First-principles data

| crystal | space group | case | theory | remark | result |
|---|---|---|---|---|---|
| aluminum nitride (AlN) | - | complex formed by substitutional titanium on the aluminum site and substitutional zirconium on the aluminum site, charge -1, spin 1/2, about Cs symmetry, nucleus: Ti with 4 N at 2.01 to 2.09 Å, part of the defect, 2.66 Å from the atom with the most spin | DD-PBE0 on HSE06 geometries | transition-metal guests' couplings missed their lab check; the ground state is unsure | isotropic ⁴⁷Ti hyperfine coupling a -7.20 MHz; axial ⁴⁷Ti hyperfine coupling b (A∥ = a + 2b) -7.14 MHz |
| SiH2I2(ads) → SiH2I(ads) + I(ads) on Si-terminated tetragonal MoSi2(112), (CH3)3CN-precovered at 2.4 nm⁻² | - | 1.65 nm² cell | harmonic transition-state theory on RPBE//rev-vdW-DF2 | - | log10 of the backward rate constant in s⁻¹ (300 °C, per site at unit coverages) 1.7 |
| NH2NH adsorbed on Rh(111) precovered with 2.5 Me-amd per nm² | - | 1.57 nm² cell, Me-amd: N,N'-dimethylacetamidinate | RPBE//rev-vdW-DF2 | the same calculation in rev-vdW-DF2 missed its lab check on clean surfaces; the clean surface's cell may differ in width | change in adsorption energy from the clean surface (positive if weaker) 0.61 eV |
| Al3Ir | P6_3/mmc, #194 | isolated 1.49 nm thick (11-20) slab, 7 atomic layers | r2SCAN meta-GGA | this method missed its lab check on elements' work functions | work function 4.58 eV |
| bond scission in adsorbed NiI2 yielding NiI* + I* on the Ni/Si termination of NiSi(010) (Miller indices for b < a < c) | - | - | RPBE//rev-vdW-DF2 | this method puts whole depositions too far uphill | reaction energy (each species adsorbed separately) -0.22 eV |
| zinc-blende SiGe | - | substitutional chromium on the silicon site, an ordered alloy, charge -1, spin 3/2, about C3v symmetry, nucleus: Ge with 3 Si at 2.36 to 2.37 Å and 1 Cr at 2.45 Å, 2.45 Å from the atom with the most spin | r²SCAN on HSE06 geometries | may be spin-contaminated | net spin on the atom (in its Voronoi cell) 0.004 electrons |
| bixbyite In2O3 | Ia-3 | Mg on In's site next to Si on In's site, charge +1, spin 1/2, on the In site with 6 O at a mean 2.18 Å and the In site with 6 O at a mean 2.19 Å, about C1 symmetry, nucleus: O with 1 Mg at 2.13 Å and 2 In at 2.13 to 2.24 Å, with the most spin | HSE06 hybrid DFT | a lower, rearranged state exists | net p spin on the atom (in its PAW sphere) 0.696 electrons |
| β-Si3N4(0001) surface with 6.0 NH2/nm² and 6.0 NH/nm² | - | reaction N-Zr(NEtMe)3* + N2H4 → N-Zr(NEtMe)2(NHNH2)* + HNEtMe (co-reactant's ligand exchange; following N-H* + Zr(NEtMe)4 → N-Zr(NEtMe)3* + HNEtMe; the grafted Zr is bonded to one NH and one NH2 of the surface), 1.50 nm² cell | r²SCAN+rVV10 | charges from the smooth valence density | Bader charge of the reacting Zr atom at the transition state 2.46 e; Bader charge of the reacting H atom at the transition state 0.47 e |